DFT results

crystal, symmetry, case, functional, remark, result
Rh, Fm-3m, "free-standing 1.33 nm thick (100) film, 7 atomic layers, 300 K, current along [001]", DFT-r2SCAN, not checked against measurements, conductance per unit width in the ballistic limit (Fermi energy shifted by -0.2 eV) 33.4 G₀/nm; conductance per unit width in the ballistic limit (Fermi energy shifted by -0.1 eV) 33.1 G₀/nm; conductance per unit width in the ballistic limit (Fermi energy shifted by +0.1 eV) 32.2 G₀/nm; conductance per unit width in the ballistic limit (Fermi energy shifted by +0.2 eV) 32.9 G₀/nm
"substrate-free HfO2 film with a thickness of 3 cation layers, cut parallel to the (001) plane of the polar Pca21 crystal", -, "c-axis polarization, per 26 Å² cell: 1 extra OH⁻ on the positive side, 1 extra H⁺ on the negative side", r2SCAN+rVV10, not checked against measurements; sensitive to the arrangement of H; the k-mesh can miss a band edge, IP of the P+ surface 6.15 eV; ionisation potential at the negatively polarised face 6.39 eV; depth of the conduction band minimum below the vacuum level of the positive polar face 2.42 eV; EA of the negatively polarized surface 2.66 eV; computed energy gap (counting any surface states) 3.73 eV